Calculations on the gas-phase dissociative ionization e⁻ + TiMeCl2 → TiMeCl + Cl⁺ + 2 e⁻ with PBE0-D3(BJ)//ωB97X-D3(BJ) (remark: not checked against measurements) yield a thermochemical threshold at 0 K of 17.73 eV.

Calculations on the reaction O-H* + MoF6 → O-MoF5* + HF on OH-covered Cu2O(100) (5.6 bridging OH per nm²), a model for native Cu oxide (slab cell with a surface area of 1.43 nm²) with optB88-vdW//r²SCAN+rVV10 (remark: not checked against measurements; a structure isn't fully relaxed) yield a reaction energy to the fully separated products, referenced to the separated reactants of -1.21 eV and a product desorption energy of 0.57 eV.